Computed values

LAK gives In2BiSb [P-4m2, no. 115] (remark: doubtful: it includes the strain energy of another functional's geometry) a mixing enthalpy with respect to F-43m InSb and F-43m InBi of 6.995 meV per atom.